Calculated properties

- monoclinic ordered PbSnSe1.5Te0.5 [Cm]: MACE-MPA-0 (machine-learned potential) bulk modulus K 34 GPa
- monoclinic ordered Sn2.5Ge0.5C2 [Cm]: DFT-PBEsol formation energy from the elements 0.73 eV atom⁻¹
- Cu5Si [P-62m]: r²SCAN+D3(BJ) (remark: doubtful: it includes the strain energy of another functional's geometry) formation energy from the elements -0.06 eV atom⁻¹
- tetragonal ordered Ba0.8Sr0.2Te [I4/mmm]: rev-vdW-DF2 (remark: without LO-TO splitting) maximum zone-center phonon frequency (no LO-TO splitting) 132 cm⁻¹
- trigonal YSc2Ga3N6 [P-3m1]: DFT-HSE06 calculated minimum direct band gap 1.879 eV
- tetragonal ordered ScMg0.5Zn0.5 [P4/mmm], fixed Sc2AgZn cell: DFT-r2SCAN basal-plane ρλ 13.38 10⁻¹⁶ Ω m², ρ × λ parallel to the c axis 13.92 10⁻¹⁶ Ω m²
- NbAgAu [P63/mmc]: MACE-MPA-0 (machine-learned potential) (remark: without LO-TO splitting) maximum zone-center phonon frequency (no LO-TO splitting) 189 cm⁻¹
- rhombohedral Ti3Cr2Si2C7 [R3m]: DFT-r2SCAN volume per atom 11.7 Å3/atom
- RbSiH3 [P21/m]: N12 calculated VBM–CBM gap 2.19 eV
- AlGa2PBi2 [I-4m2]: DFT (LDA) bulk modulus K 56 GPa
- tetragonal ordered Cs0.5K0.5MgSb [P4mm]: DFT-PBEsol formation energy from the elements -0.60 eV atom⁻¹
- tetragonal ordered NbHfGe0.5Si0.5 [P4mm]: DFT-PBEsol formation energy from the elements -0.37 eV atom⁻¹